Computed values

BaWS4 (Pnma) was studied in DD-RSH-CAM with spin-orbit coupling, where its calculated minimum direct energy gap less the fundamental gap with the dielectric-dependent range-separated hybrid DD-RSH-CAM equals 0.17 eV.